First-principles data

Task: estimate the a collision-limit estimate on PBE0-D3(BJ) result for the gas-phase reaction LaCl2(OtBu) → LaCl2 + OtBu (remark: not checked against measurements).
Answer: log10 of the upper-bound first-order rate constant (s⁻¹) in the high-pressure limit at 200 °C -34.5, log10 of the upper-bound first-order rate constant (s⁻¹) in the high-pressure limit at 300 °C -25.1 and log10 of the upper-bound first-order rate constant (s⁻¹) in the high-pressure limit at 400 °C -18.6

Q: What does LAK with a full core hole on r2SCAN geometries give for an O atom (neighbours Zn at 1.98 Å (which has 4 O), In at 2.11 Å (6 O), In at 2.13 Å (6 O), Zn at 2.19 Å (5 O)) in low-density a-InGaZnO4 model with ρ = 5.53 g·cm⁻³ (pristine, quenched model 1, 1 eV broadening, energies calibrated against the measured ZnO peak) (remark: not checked against measurements; a learned potential made the glass)?
A: The maximum cross-section σ_max of the 1st of 2 O K-edge absorption peaks is 0.74 Mb and the oxygen K-edge photoabsorption cross section at peak 2 of 2 is 1.04 Mb.

Q: What does rev-vdW-DF2 give for an Al monomer on the bare TiN(111) surface with Ti termination (remark: the same calculation in r2SCAN+rVV10 missed its lab check on barriers; the program warned about an electronic state)?
A: The E_d (hopping, easiest direction) is 0.179 eV.

Q: What does ωB97M-V//r2SCAN+rVV10 give for the reaction [C5H7O2]* + Hf(OtBu)4 → OtBu* + [C5H7O2]Hf(OtBu)3* (Hf(OtBu)4 = tetrakis(tert-butoxo)hafnium) at a full inhibitor layer of acetylacetone (enol) (bound by Hacac + OH* → C5H7O2* + H2O; 3.3 per nm²), less one molecule per cell, on a-HfO2 with an OH site density of 6.7 sites/nm² (simulation cell cross-section 1.19 nm²) (remark: not checked against measurements; an unconfirmed saddle; crowded by its periodic images; one patch of a glass that a learned potential made)?
A: The reaction barrier from the adsorbed state is 1.86 eV.